With r2SCAN-D4/SMD//B3LYP-D4, we obtain for GeH(OH)2-GeH3 + F⁻ + NH4⁺ in water, Ge-Ge bond cleavage (cluster model of germanium) (3 more waters included explicitly, 1 mol dm⁻³ etchant with its components already associated, proceeds directly with no adduct) (remark: this method missed its lab check; ωB97M-V's barriers for Ge and SiGe are far above those from measured etch rates) a Gibbs energy barrier at 25 °C (largest rise from the reactants or any minimum reached first) of 112.8 kJ/mol and a log10 of the Eyring rate per bond in s⁻¹ (25 °C, 1 mol/L of preassociated etchant) of -7.0.

Calculations on HF2⁻ cleavage of Si-O in Si(CH2OH)(OH)2-OSiH3(aq), a cluster model of a low-κ film or a silane monolayer (3 additional explicit water molecules, 1 M etchant, associative mechanism) with PBE0-D3(BJ)/SMD//B3LYP-D4 (remark: this method missed its lab check) yield a Gibbs energy barrier at 25 °C (largest rise from the reactants or any minimum reached first) of 45.7 kJ/mol and a log10 of the Eyring rate per bond in s⁻¹ (25 °C, 1 mol/L of etchant) of 4.8.

Calculations on Ti-O bond breaking by H2PO4⁻(aq) in TiO2 modeled as a Ti(OH)3-OTi(OH)3 cluster (3 added explicit waters, c(etchant) = 1 mol/L, via initial addition of the new group to the metal) with ωB97M-V/SMD//B3LYP-D4 (remark: this method missed its lab check; the metal has fewer neighbors than in many solids, so may react far more easily than its film; the metal may hold too few waters; ωB97M-V's barriers on metals are below measured ones; forms with a further bridge, which can be much lower, were left out) yield a Gibbs energy barrier at 25 °C (largest rise from the reactants or any minimum reached first, even off the path) of 50.9 kJ/mol and a log10 of the Eyring rate per bond in s⁻¹ (25 °C, 1 mol/L of etchant) of 3.9.

With r2SCAN-D4/SMD//B3LYP-D4, we obtain for H2O2-induced Ge–Ge bond oxidation in a Ge(GeH3)2(OH)-GeH3 cluster modeling elemental Ge under aqueous conditions (microsolvated by 3 additional waters, 1 mol/L etchant, concerted oxidation) (remark: this method missed its lab check; another saddle is lower in this method; ωB97M-V's barriers for Ge and SiGe are far above those from measured etch rates) a Gibbs energy barrier at 25 °C (largest rise from the reactants or any minimum reached first) of 110.8 kJ/mol and a log10 of the Eyring rate per bond in s⁻¹ (25 °C, 1 mol/L of etchant) of -6.6.

With r2SCAN-D4/SMD//B3LYP-D4, we obtain for the aqueous oxidation of the Si-Si bond of SiH(OSiH3)2-SiH3 (a cluster model of silicon's native oxide) by H2O2 with HCl (3 further explicit waters, etchant at 1 mol/L, its parts already together, one-step oxidation) (remark: this method missed its lab check) a Gibbs energy barrier at 25 °C (largest rise from the reactants or any minimum reached first) of 78.3 kJ/mol and a log10 of the Eyring rate per bond in s⁻¹ (25 °C, 1 mol/L of preassociated etchant) of -0.9.

With ωB97M-V/C-PCM//B3LYP-D4, we obtain for the Si-Si bond-breaking attack of OH⁻(aq) on the Si(SiH3)2(OH)-SiH3 cluster model of silicon (6 additional explicit water molecules, 1 M etchant, associative mechanism) (remark: this method missed its lab check) a Gibbs energy barrier at 25 °C (largest rise from the reactants or any minimum reached first) of 45.8 kJ/mol and a log10 of the Eyring rate per bond in s⁻¹ (25 °C, 1 mol/L of etchant) of 4.8.

With PBE0-D3(BJ)/SMD//B3LYP-D4, we obtain for Ge–Ge bond cleavage by water in the Ge cluster model Ge(GeH3)(OH)2-GeH3 in the aqueous phase (1 further explicit water, in pure water, an alternative to the lowest path found, direct path with no adduct) (remark: this method missed its lab check; ωB97M-V's barriers for Ge and SiGe are far above those from measured etch rates) a Gibbs energy barrier at 25 °C (largest rise from the reactants or any minimum reached first) of 157.1 kJ/mol.

Calculations on the reaction in which HCl cleaves the Ge–N bond of GeF3-NHGe(OH)3, a model fragment of an oxidised germanium nitride surface, in an aqueous medium (3 extra explicit H2O, [preassociated etchant] = 1 M, associative mechanism) with ωB97M-V/C-PCM//B3LYP-D4 (remark: this method missed its lab check; rough, as its top isn't a saddle) yield a Gibbs energy barrier at 25 °C (largest rise from the reactants or any minimum reached first) of 53.3 kJ/mol and a log10 of the Eyring rate per bond in s⁻¹ (25 °C, 1 mol/L of preassociated etchant) of 3.4.

Calculations on Si–Si bond rupture in aqueous medium with HF as the etching species (silicon represented by the cluster SiF3–SiH2OH) (3 additional explicit water molecules, 1 M etchant, associative mechanism) with r2SCAN-D4/SMD//B3LYP-D4 (remark: this method missed its lab check) yield a Gibbs energy barrier at 25 °C (largest rise from the reactants or any minimum reached first, even off the path) of 96.0 kJ/mol and a log10 of the Eyring rate per bond in s⁻¹ (25 °C, 1 mol/L of etchant) of -4.0.

Calculations on HCl-induced splitting of ScCl2(H2O)-OSc(OH)2(H2O) (Sc2O3 model cluster) at its Sc–O bond under aqueous conditions (+3 explicit H2O, 1 M etchant in already associated form, alternative to the lowest route found, entering ligand binds the metal first) with PBE0-D3(BJ)/SMD//B3LYP-D4 (remark: this method missed its lab check; the metal has fewer neighbors than in many solids, so may react far more easily than its film; the metal may hold too few waters; ωB97M-V's barriers on metals are below measured ones; forms with a further bridge, which can be much lower, were left out) yield a Gibbs energy barrier at 25 °C (largest rise from the reactants or any minimum reached first) of 53.1 kJ/mol.

Calculations on the aqueous cleavage of the Si-C bond of Si(OH)2F-CH2SiH3 (a cluster model of SiC or SiCO) by H3PO4 (3 further explicit waters, etchant at 1 mol/L, associative path) with r2SCAN-D4/SMD//B3LYP-D4 (remark: this method missed its lab check) yield a Gibbs energy barrier at 25 °C (largest rise from the reactants or any minimum reached first) of 141.8 kJ/mol and a log10 of the Eyring rate per bond in s⁻¹ (25 °C, 1 mol/L of etchant) of -12.0.

With ωB97M-V/SMD//B3LYP-D4, we obtain for Si-O bond breaking by HF2⁻(aq) in SiO2 modeled as a SiF3-OSiH3 cluster (with 6 extra explicit water molecules and 1 M etchant, via an associative route other than the lowest route identified) (remark: this method missed its lab check; rough, as a constrained structure stands in for a saddle) a Gibbs energy barrier at 25 °C (largest rise from the reactants or any minimum reached first) of 33.9 kJ/mol.

With ωB97M-V/C-PCM//B3LYP-D4, we obtain for the wet chemical oxidation of the Si-Si bond in silicon (cluster model SiF3-SiH3) by aqueous ClO⁻ (3 extra explicit H2O, [etchant] = 1 M, multistep oxidation pathway) (remark: this method missed its lab check; only the oxidant's O transfer was searched, and its Cl transfer may be much faster) a Gibbs energy barrier at 25 °C (largest rise from the reactants or any minimum reached first) of 61.3 kJ/mol and a log10 of the Eyring rate per bond in s⁻¹ (25 °C, 1 mol/L of etchant) of 2.1.

With PBE0-D3(BJ)/SMD//B3LYP-D4, we obtain for F⁻ attack on a Sn(OH)3-OSn(OH)3 cluster representing SnO2 with Sn–O bond rupture in aqueous medium (+6 explicit H₂O, c(etchant) = 1 mol/L, metal first coordinates the entering group, alternative to the most favorable path found) (remark: this method missed its lab check; rough, as a constrained structure stands in for a saddle; the metal has fewer neighbors than in many solids, so may react far more easily than its film; the metal may hold too few waters; ωB97M-V's barriers on metals are below measured ones; forms with a further bridge, which can be much lower, were left out) a Gibbs energy barrier at 25 °C (largest rise from the reactants or any minimum reached first) of 50.8 kJ/mol.

With ωB97M-V/C-PCM//B3LYP-D4, we obtain for H3O⁺-mediated Si–N hydrolysis in the SiN_x cluster model Si(NH2)3-NH2 in aqueous acid (4 additional explicit water molecules, 1 M etchant, associative mechanism) (remark: this method missed its lab check; ωB97M-V's Si-N barriers are far below those from measured etch rates) a Gibbs energy barrier at 25 °C (largest rise from the reactants or any minimum reached first) of 36.4 kJ/mol and a log10 of the Eyring rate per bond in s⁻¹ (25 °C, 1 mol/L of etchant) of 6.4.

Calculations on Si–O scission in SiF3-OH by H2PO4⁻(aq) (3 additional explicit water molecules, 1 M etchant, associative mechanism) with PBE0-D3(BJ)/SMD//B3LYP-D4 (remark: this method missed its lab check) yield a Gibbs energy barrier at 25 °C (largest rise from the reactants or any minimum reached first) of 43.1 kJ/mol and a log10 of the Eyring rate per bond in s⁻¹ (25 °C, 1 mol/L of etchant) of 5.2.

Calculations on Si–Ge bond oxidation in SiF3-Ge(GeH3)3 (SiGe model cluster) by aqueous HO2⁻ (explicit solvation by 3 extra H2O, etchant conc. 1 M, nonconcerted oxidation, alternate mechanism to the lowest found) with ωB97M-V/C-PCM//B3LYP-D4 (remark: this method missed its lab check; rough, as a constrained structure stands in for a saddle; ωB97M-V's barriers for Ge and SiGe are far above those from measured etch rates) yield a Gibbs energy barrier at 25 °C (largest rise from the reactants or any minimum reached first) of 61.2 kJ/mol.

With LC-ωPBE-D3(BJ)/SMD//B3LYP-D4, we obtain for the aqueous oxidation of the Si-Si bond of Si(OH)3-SiH2CH3 (a cluster model of carbon-doped silicon) by peracetic acid (3 extra explicit H2O, [etchant] = 1 M, multistep oxidation pathway) (remark: this method missed its lab check) a Gibbs energy barrier at 25 °C (largest rise from the reactants or any minimum reached first) of 90.9 kJ/mol and a log10 of the Eyring rate per bond in s⁻¹ (25 °C, 1 mol/L of etchant) of -3.1.

Calculations on the aqueous cleavage of the Si-C bond of SiF3-CH=CH2 (a cluster model of a low-k film, as made or after a plasma) by HF (3 additional explicit water molecules, 1 M etchant, associative mechanism) with PBE0-D3(BJ)/SMD//B3LYP-D4 (remark: this method missed its lab check) yield a Gibbs energy barrier at 25 °C (largest rise from the reactants or any minimum reached first) of 102.9 kJ/mol and a log10 of the Eyring rate per bond in s⁻¹ (25 °C, 1 mol/L of etchant) of -5.2.

With LC-ωPBE-D3(BJ)/SMD//B3LYP-D4, we obtain for NH3-assisted hydrolysis of the Si–N bond in the SiCN cluster model Si(CH3)3-NHSiH3 in aqueous solution (3 additional explicit water molecules, 1 M etchant, associative mechanism) (remark: this method missed its lab check; ωB97M-V's Si-N barriers are far below those from measured etch rates) a Gibbs energy barrier at 25 °C (largest rise from the reactants or any minimum reached first) of 115.8 kJ/mol and a log10 of the Eyring rate per bond in s⁻¹ (25 °C, 1 mol/L of etchant) of -7.5.

Calculations on the aqueous cleavage of the Sn-O bond of Sn(OH)3-OIn(OH)2(H2O) (a cluster model of an oxide of In, Ga, Zn or Sn, such as IGZO or ITO) by HF with H3O⁺ (3 further explicit waters, etchant at 1 mol/L, its parts already together, an alternative to the lowest path found, a path on which the metal first binds the new group) with ωB97M-V/C-PCM//B3LYP-D4 (remark: this method missed its lab check; the metal has fewer neighbors than in many solids, so may react far more easily than its film; the metal may hold too few waters; ωB97M-V's barriers on metals are below measured ones; forms with a further bridge, which can be much lower, were left out) yield a Gibbs energy barrier at 25 °C (largest rise from the reactants or any minimum reached first) of 47.0 kJ/mol.

Calculations on the acetic acid-assisted hydrolysis of the Si-N bond of Si(NHSiH3)2(OH)-NHSiH3 (a cluster model of silicon nitride) in aqueous solution (with 3 extra explicit water molecules and 1 M etchant, via an associative route other than the lowest route identified) with PBE0-D3(BJ)/SMD//B3LYP-D4 (remark: this method missed its lab check; ωB97M-V's Si-N barriers are far below those from measured etch rates) yield a Gibbs energy barrier at 25 °C (largest rise from the reactants or any minimum reached first) of 64.9 kJ/mol.

Calculations on the aqueous cleavage of the Hf-O bond of Hf(OH)3-OAl(OH)2(H2O) (a cluster model of doped or mixed HfO2) by water (3 further explicit waters, in pure water, hydrolysis) with ωB97M-V/SMD//B3LYP-D4 (remark: this method missed its lab check; the metal has fewer neighbors than in many solids, so may react far more easily than its film; the metal may hold too few waters; ωB97M-V's barriers on metals are below measured ones; forms with a further bridge, which can be much lower, were left out) yield a Gibbs energy barrier at 25 °C (largest rise from the reactants or any minimum reached first) of 55.0 kJ/mol and a log10 of the Eyring rate per bond in s⁻¹ (25 °C, in pure water) of 3.2.

Calculations on the aqueous cleavage of the Si-H bond of Si(OH)-H on an edge of a ten-atom cage cut from silicon and capped with H, as on a (100) face (a cluster model of silicon) by HF2⁻ with NH4⁺ (1 M pre-complexed etchant, +3 explicit H2O, associative route, alternative to the lowest route found) with LC-ωPBE-D3(BJ)/SMD//B3LYP-D4 (remark: this method missed its lab check; rough, as a constrained structure stands in for a saddle) yield a Gibbs energy barrier at 25 °C (largest rise from the reactants or any minimum reached first) of 102.0 kJ/mol.